First-principles data

Calculations on tetragonal AgNi2VS4 (P-42m) with MACE-MPA-0 (machine-learned potential) yield a heat of formation of -0.5 eV/atom.
Calculations on trigonal Ca3Mg2Cu2P4 (P-3m1) with MACE-MPA-0 (machine-learned potential) yield a heat of formation of -0.9 eV/atom.
Calculations on K3Br2ClF6 (C2/m) with r2SCAN meta-GGA yield a heat of formation of -1.9 eV/atom.
With MS-PBEl, we obtain for orthorhombic Zr2N (Pnnm) a heat of formation of -1.2 eV/atom.
Calculations on cubic TaNiCo4 (F-43m) with MACE-MPA-0 (machine-learned potential) yield a heat of formation of -0.1 eV/atom.
With HSE06 hybrid DFT, we obtain for rhombohedral Sn2Cd3Se2Te3 (R3m) (remark: doubtful: it includes the strain energy of another functional's geometry) a heat of formation of -0.4 eV/atom.
Calculations on trigonal InGa5N5Sb (P3m1) with PET-OMat-S (machine-learned potential) yield a heat of formation of -0.2 eV/atom.
With r²SCAN+D3(BJ)-ATM, we obtain for BaZnMgTe3 (Cmcm) (remark: doubtful: it includes the strain energy of another functional's geometry) a heat of formation of -1.1 eV/atom.
With rSCAN, we obtain for Ta2VRh (P4/mmm) a heat of formation of -0.3 eV/atom.
With MS0, we obtain for monoclinic Cd2Si2PSbAs2 (C2) a heat of formation of -0.1 eV/atom.
Calculations on monoclinic Ti2NbV2Fe (C2/m) with HSE06 hybrid DFT yield a heat of formation of 0.1 eV/atom.
With MACE-MPA-0 (machine-learned potential), we obtain for Mg2In3GaO8 (R-3m) a heat of formation of -2.1 eV/atom.
Calculations on trigonal ZrMo3S6Te2 (P3m1) with HSE06+D3(BJ) yield a heat of formation of -0.9 eV/atom.
Calculations on hexagonal Zr3N2S (P63/mmc) with DFT (PBEsol) yield a heat of formation of -1.9 eV/atom.
Calculations on tetragonal VNi2Si2 (I4/mmm) with TPSS (remark: doubtful: it includes the strain energy of another functional's geometry) yield a heat of formation of -0.4 eV/atom.
Calculations on orthorhombic PbTi2SnO6 (Amm2) with DFT (PBEsol) yield a heat of formation of -2.4 eV/atom.
With TPSS, we obtain for rhombohedral Ca2CuO2Cl (R-3m) (remark: doubtful: it includes the strain energy of another functional's geometry) a heat of formation of -2.2 eV/atom.
With DFT (PBEsol), we obtain for rhombohedral Au3Sn2Pb (R32) a heat of formation of -0.2 eV/atom.
Calculations on tetragonal LaRuSn3 (I4mm) with DFT (PBEsol) yield a heat of formation of -0.5 eV/atom.
With r²SCAN+D4, we obtain for tetragonal Cu2HgO4 (I41/amd) a heat of formation of -0.5 eV/atom.
With DFT (PBEsol), we obtain for tetragonal AgCuHgSnS4 (I-4) a heat of formation of -0.3 eV/atom.
With r²SCAN+rVV10, we obtain for CsLiPbF6 (P312) a heat of formation of -2.6 eV/atom.
With optPBE-vdW, we obtain for trigonal GaGe2SbSe5 (P3m1) a heat of formation of -0.3 eV/atom.
Calculations on rhombohedral YZr3Al8 (R3m) with HSE06 hybrid DFT yield a heat of formation of -0.6 eV/atom.